* 1L ZrSe3/HfTe2: r2SCAN+rVV10 unrelaxed work of separation 0.258 J/m², spacing 3.58 Å, work function of the contact 4.85 eV, change of vacuum level on adding the sheet 0.0737 eV